Simulation summary

formula	system	functional	remark	¹⁷O quadrupolar coupling constant C_Q [MHz]
InGaZnO4 in a low-density amorphous state at 4.75 g/cm³	O atom (bonded to 2 Ga and 1 Zn at 1.83 to 1.90 Å), defect-free, melt-quenched sample 8	HSE06 on r2SCAN geometries	such values missed their lab check; a learned potential made the glass; the sign means little, as η is near 1	5.65